At the MS-B86bl level, a (11-20) slab of Al1 Pt1 Sr2 (R3m) (d_slab = 10.8 Å) shows an E_vac − EF of 2.7 eV. According to GGA-PBEsol, neutral Al on the Sc site (site 1 of 4) in Al2 Sc9 Zr1 (P4/mmm) (24-atom simulation cell, with respect to the elemental phases) has a formation enthalpy of -0.8 eV. According to r²SCAN, a (100) slab of Ga2 Mg1 Pt1 Sr1 (Imm2) (d_slab = 8.7 Å) has an average nearest-neighbor distance ⟨dNN⟩ of 2.668 angstrom, a film thickness t from the outermost nuclear positions of 6.837 angstrom and a shortest interatomic contact of 2.442 angstrom. According to r²SCAN, a (010) slab of Co4 Pt3 Rh1 (C2/m) (d_slab = 5.3 Å) has a total magnetic moment per atom of 1.3 μB/atom.